Computed values

- HoAs(100) (Fm-3m) contact on P(010) (Cmce): r2SCAN+rVV10 with HSE06 band edges (remark: this method failed a lab check: a barrier's change between two metals on one substrate; 4f levels left out) n-type Schottky barrier height 0.10 eV, p-type Schottky barrier height 0.29 eV
- AlGaN2(10-10)/Ru interface: r2SCAN with HSE06 band edges (remark: this method failed its lab check) n-type Schottky barrier height 1.98 eV, p-type Schottky barrier height 2.20 eV
- CdTe(110)/Tm interface: r2SCAN with HSE06 band edges (remark: this method failed a lab check: a barrier's change between two contacts on one III–V crystal; this method failed a lab check: a barrier's change between two nitrides or other such compounds on Si or Ge; 4f levels left out) n-type Schottky barrier height -0.34 eV, p-type Schottky barrier height 1.59 eV
- NbN(10-10) (P-6m2) contact on CuAlTe2(110) (I-42d): r2SCAN+rVV10 with HSE06 band edges (remark: this method failed a lab check: a barrier's change between two metals on one substrate) n-type Schottky barrier height 1.66 eV, p-type Schottky barrier height 0.45 eV
- YCu5 on ZnO(10-10): r2SCAN with HSE06 band edges (remark: this method failed its lab check) n-type Schottky barrier height -0.43 eV, p-type Schottky barrier height 2.93 eV
- CoSi/Si interface with CoSi(001) ∥ Si(001): HSE06 (remark: an idealized interface; the same calculation in r2SCAN failed its lab check) Schottky barrier height for electrons, φ_Bn 0.70 eV, φ_B,p 0.45 eV
- P21/c MoO2(100) on P63/mmc InGaO3(0001): r2SCAN+rVV10 with HSE06 band edges (remark: this method failed a lab check: a barrier's change between two metals on one substrate) n-type Schottky barrier height -0.42 eV, p-type Schottky barrier height 3.72 eV
- Si(111)/Au2Ga interface: r2SCAN with HSE06 band edges (remark: this method failed its lab check) n-type Schottky barrier height 0.80 eV, p-type Schottky barrier height 0.31 eV
- Fm-3m VN(100) on I41/amd CaCrO4(101): r2SCAN+rVV10 with HSE06 band edges (remark: this method failed a lab check: a barrier's change between two metals on one substrate) n-type Schottky barrier height 0.19 eV, p-type Schottky barrier height 3.37 eV
- bismite-type Bi2O3(−101)–Ag(111) interface: r2SCAN+rVV10 with HSE06 band edges n-type Schottky barrier height 1.55 eV
- Ti6O(0001) (P-31c) contact on SrCO3(100) (Pnma): r2SCAN+rVV10 with HSE06 band edges (remark: this method failed a lab check: a barrier's change between two metals on one substrate) n-type Schottky barrier height 1.55 eV, p-type Schottky barrier height 4.85 eV
- NbN(100) contact to 1L MoSe2: r2SCAN+rVV10 with HSE06 band edges (remark: this method failed a lab check: a barrier's change between two contacts, against spectra) n-type Schottky barrier height 0.34 eV, p-type Schottky barrier height 1.465 eV